Computed values

formula, system, method, remark, quadrupole coupling C_Q of ¹⁷O [MHz]
amorphous InGaZnO4 with a low mass density of 4.75 g cm⁻³, "O atom (bonded to 4 Zn; 3.71 Å from the defect) at an O vacancy holding two H (charge +2; as one H on metal and a hydroxyl; the missing O was bonded to 1 In and 3 Zn; nearest metals Zn at 1.9 Å, In at 1.9 Å, Zn at 2.0 Å, Zn at 3.1 Å and Zn at 3.2 Å)", HSE06 on r2SCAN geometries, such values missed their lab check; a learned potential made the glass, -2.70